Computed values

When Mo self-diffusion along the Σ9 (114)[1-10] symmetric tilt grain boundary in bcc Mo is calculated with RPBE (remark: the same calculation in r2SCAN missed its lab check), the migration barrier of the Mo vacancy (along [1-10]) is 1.00 eV, the migration barrier of the Mo vacancy (along [22-1]) is 1.00 eV, the migration barrier of the Mo self-interstitial (along [1-10]) is 0.44 eV and the migration barrier of the Mo self-interstitial (along [22-1]) is 0.79 eV.
We ran transition-state theory on r2SCAN+rVV10 on the reaction BuCCH → C6H10* (in which the surface's Si-N bond parts; BuCCH = 1-hexyne) on a-Si3N4 with 4.3 NH2/nm² and 4.3 NH/nm² (surface cell area 1.16 nm², p = 10 Pa) (remark: this method missed its lab check on sticking probabilities; its edge-sharing tetrahedra may be unusually reactive; one patch of a glass that a learned potential made; the slab has a lower form; with estimated vibrations) and found that its log10 of the prefactor of the reaction from the adsorbed state in s⁻¹ (250 °C) is 12.1 and its log10 of the rate constant of the reaction from the adsorbed state in s⁻¹ (250 °C) is -9.8.
When an O atom (neighbours Ga at 1.80 Å (which has 4 O), Ga at 1.87 Å (4 O), Ga at 1.91 Å (5 O)) in amorphous In-Ga-Zn oxide (In:Ga:Zn = 1:2:1) (defect-free, quenched sample 1) is calculated with HSE06 ΔSCF on r2SCAN geometries (remark: not checked against measurements; a learned potential made the glass), the core-level O 1s binding-energy shift (relative to its element's mean in the defect-free film) is 0.96 eV.
We ran LAK on r2SCAN geometries on an O atom (bonded to 3 In and 1 Ga; 3.50 Å from the defect) at an O vacancy (charge +2; the missing O was bonded to 2 In and 2 Zn; nearest metals Zn at 2.2 Å, Zn at 2.4 Å, In at 2.5 Å, In at 2.7 Å and Ga at 2.9 Å) in a-InGaZnO (In:Ga:Zn = 2:1:1) (remark: such values missed their lab check; a learned potential made the glass; includes a lasting rearrangement of the glass) and found that its quadrupole coupling C_Q of ¹⁷O is 2.10 MHz.
We ran DFT-r2SCAN on an O atom (bonded to 1 In, 1 Ga and 2 Zn; 2.94 Å from the defect) at an O vacancy (charge 0; the missing O was bonded to 1 In, 1 Ga and 2 Zn; nearest metals Ga at 1.5 Å, In at 1.9 Å, Zn at 2.4 Å, Zn at 2.5 Å and Zn at 3.6 Å) in amorphous InGaZnO4 with a low mass density of 5.24 g cm⁻³ (remark: not checked against measurements; a learned potential made the glass; with the core hole its sign may differ) and found that its initial-state O 1s binding-energy shift (relative to its element's mean in the defect-free film) is 0.28 eV and its initial-state O 1s binding-energy shift (relative to the same atom without the defect) is 0.23 eV.
When SiF3I(ads) → SiF2I(ads) + F(ads) on Ni-terminated δ-Ni2Si(100) (axes b < a < c) is calculated with harmonic transition-state theory on optB88-vdW//rev-vdW-DF2 (remark: the same calculation in rev-vdW-DF2 missed its lab check on barriers; a bond is so stretched that an adsorbate may be little more than its pieces; DFT didn't follow the whole path), the log10 of the backward rate constant in s⁻¹ (300 °C, per site at unit coverages) is -1.4.
We ran r2SCAN+rVV10//rev-vdW-DF2 on the conversion of BHN(C(CH3)(NCH(CH3)2))(CH(CH3)2) adsorbed on Cu(111) into surface-bound BN(C(CH3)(NCH(CH3)2))(CH(CH3)2) and one hydrogen adatom (remark: the same calculation in rev-vdW-DF2 missed its lab check) and found that its activation barrier from the adsorbed reactant is 0.31 eV.
We ran B2GP-PLYP-D3(BJ)//ωB97X-D3(BJ) on the gas-phase dissociative electron attachment e⁻ + InMe(NMe3) → InMe⁻ + NMe3 (remark: not checked against measurements) and found that its thermochemical threshold energy at 0 K is 0.42 eV.